Computed values

DFT-r2SCAN run on Ir2NbRh (P4/mmm, no. 123) finished: shear modulus = 199 GPa, Young's modulus = 494 GPa, Poisson ratio = 0.24, density = 16.4 g/cm³, hydrostatic bulk modulus = 317 GPa, universal anisotropy index = 0.27
r²SCAN+rVV10 run on Bi3Ca3La (P213, no. 198) finished: shear modulus = 25.3 GPa, Young's modulus = 63.4 GPa, Poisson ratio = 0.25, density = 6.47 g/cm³, hydrostatic bulk modulus = 42.4 GPa, universal anisotropy index = 0.21
r²SCAN+U run on FeO4U (Pca21, no. 29) finished: shear modulus = 54.1 GPa, Young's modulus = 142 GPa, Poisson ratio = 0.32, density = 7.76 g/cm³, hydrostatic bulk modulus = 128 GPa, universal anisotropy index = 0.80
DFT-r2SCAN run on OTi2Zn (Cmcm, no. 63) finished: shear modulus = 85.8 GPa, Young's modulus = 218 GPa, Poisson ratio = 0.27, density = 5.88 g/cm³, hydrostatic bulk modulus = 157 GPa, universal anisotropy index = 0.41
DFT-r2SCAN run on Ga2La2OSc2 (I4/mmm, no. 139) finished: shear modulus = 45.0 GPa, Young's modulus = 109 GPa, Poisson ratio = 0.22, density = 5.51 g/cm³, hydrostatic bulk modulus = 62.2 GPa, universal anisotropy index = 0.65
DFT-r2SCAN run on Bi3Cr2O12Sc (C2/c, no. 15) finished: shear modulus = 34.5 GPa, Young's modulus = 89.1 GPa, Poisson ratio = 0.29, density = 6.49 g/cm³, hydrostatic bulk modulus = 66.4 GPa, universal anisotropy index = 0.54
DFT-r2SCAN run on CuGa3Ti2 (Cm, no. 8) finished: shear modulus = 77.0 GPa, Young's modulus = 192 GPa, Poisson ratio = 0.25, density = 6.86 g/cm³, hydrostatic bulk modulus = 126 GPa, universal anisotropy index = 0.29
DFT-r2SCAN run on Zr2Pd2GaBi (I-42d) finished: shear modulus = 53.3 GPa, Young's modulus = 140 GPa, Poisson ratio = 0.31, density = 8.85 g/cm³, hydrostatic bulk modulus = 122 GPa, universal anisotropy index = 0.18
DFT-r2SCAN run on AgAlGa14 (P4/mmm, no. 123) finished: shear modulus = 6.7 GPa, Young's modulus = 19.5 GPa, Poisson ratio = 0.45, density = 6.56 g/cm³, hydrostatic bulk modulus = 62.6 GPa, universal anisotropy index = 0.51
DFT-r2SCAN run on Cr2FePd9 (P4/mmm, no. 123) finished: shear modulus = 60.8 GPa, Young's modulus = 163 GPa, Poisson ratio = 0.34, density = 10.6 g/cm³, hydrostatic bulk modulus = 172 GPa, universal anisotropy index = 1.4
DFT-r2SCAN run on Sc2ZrGa4 (Immm) finished: shear modulus = 56.7 GPa, Young's modulus = 141 GPa, Poisson ratio = 0.25, density = 5.77 g/cm³, hydrostatic bulk modulus = 88.9 GPa, universal anisotropy index = 1.5
r²SCAN+U+rVV10 run on F8MgNi3 (R-3m, no. 166) finished: shear modulus = 33.6 GPa, Young's modulus = 84.3 GPa, Poisson ratio = 0.25, density = 4.36 g/cm³, hydrostatic bulk modulus = 41.7 GPa, universal anisotropy index = 2.8